Calculated properties

Task: estimate the r2SCAN result for cubic W3Pb in Pm-3n, no. 223 (ε_biax = +1.5% in the (111) plane, all other strains zero).
Answer: reflectance at 589 nm 55.41 %, refractive index at 589 nm 4.615, extinction coefficient at 589 nm 3.142, refractive index at 193 nm 2.069 and extinction coefficient at 193 nm 2.295

Q: What does optB88-vdW give for orthorhombic Au6InSn in Cmmm, no. 65?
A: The reflectance at 589 nm is 70.92 %, the refractive index at 589 nm is 1.871, the extinction coefficient at 589 nm is 4.183, the refractive index at 193 nm is 1.198 and the extinction coefficient at 193 nm is 1.791.